First-principles data

BaMg₂N₂ (No. 164) | BEEF-vdW | lowest ω_opt(Γ) (< 0 if imaginary): 81.46 cm⁻¹
SrMgAg₂Zn₂ (No. 164) | HISS (remark: without LO-TO splitting) | maximum zone-center phonon frequency (no LO-TO splitting): 206 cm⁻¹
AlGa₃P₂Sb₂ (No. 5), -2% (100) biaxial strain | r2SCAN | volume per atom: 23.7 Å3/atom
MoW3 (Immm), +2% biaxial strain in the (010) plane | optB88-vdW | lowest ω_opt(Γ) (< 0 if imaginary): 105.9 cm⁻¹
Mg₂Sn₄Se₅Te (No. 156) | PBEsol | E_f: -0.63 eV per atom
CrO (No. 131) | r2SCAN (remark: not the ground state) | N(E) within ~0.2 eV of E_F: 0.267 states/eV per atom | ⟨v_F⟩: 4.964 10⁵ m/s | spin polarization P close to the Fermi level: -32.52 % | highest spin moment of any atom: 2.806 μ_B
Mn₂CoSn (No. 216), biaxially strained by +2% in the (111) plane, cell otherwise fixed | r2SCAN | N(E) within ~0.2 eV of E_F: 0.179 states/eV per atom | ⟨v_F⟩: 9.373 10⁵ m/s | E(ε) − E(0): 11.26 meV per atom | avg. in-plane stress (+ = tension): 5.816 GPa
RuCu₂Al₂ (No. 156) | HSE06 | N(E) within ~0.2 eV of E_F: 0.360 states/eV per atom
Ba₂Rh₂Al (No. 166) | r2SCAN+SOC | volume per atom: 32.7 Å3/atom
Ta₂Nb₂CN₃ (No. 25) | PBEsol (remark: without LO-TO splitting) | maximum zone-center phonon frequency (no LO-TO splitting): 645 cm⁻¹
2H-YCuO₂ | PBEsol+U | volume per atom: 15.2 Å3/atom
InAl₃P₂As₂ (No. 160), under an applied pressure of 2 GPa | PBEsol | lowest ω_opt(Γ) (< 0 if imaginary): 48.05 cm⁻¹ | average ε_∞: 9.421 | n_avg (long-wavelength limit, mean over directions): 3.069 | birefringence Δn (n_e − n_o): 0.026
LiYSTe (No. 156) | HSE06 | lowest ω_opt(Γ) (< 0 if imaginary): 99.45 cm⁻¹
Sr₃Ca₃SnS₈ (No. 166), ε_[112̄0] = +1.5%, uniaxial | r2SCAN | static dielectric constant ε_0: 10.3
V2Nb2MoWP6 (R3) | HSE06 | volume per atom: 14.3 Å3/atom
Ti4N3 (Cmmm), -2.25% uniaxial strain along [010] | GFN1-xTB (tight binding) | E(ε) − E(0): 2.830 meV per atom | longitudinal stress in uniaxial tension (+) or compression (−): -2.987 GPa